Computed values

DFT (LDA) predicts that ilmenite-type MgSnO3 in R-3 has an elastic constant C33 of 243.1 GPa, an elastic constant C44 of 77.80 GPa, a Poisson's ratio (Hill average) of 0.282, a longitudinal speed of sound in a polycrystal of 6.901 km/s, a transverse speed of sound in a polycrystal of 3.805 km/s and an elastic Debye temperature of 568.0 K. DFT (PBEsol) gives ordered Ga0.5Al0.5P in R3m an elastic constant C33 of 170.3 GPa and an elastic constant C44 of 43.26 GPa.